Calculated properties

formula  symmetry  case  method  cleavage energy [J/m^2]
AsSeCl  P21/m  sheet, 1 layer  r²SCAN+D3(BJ)  0.3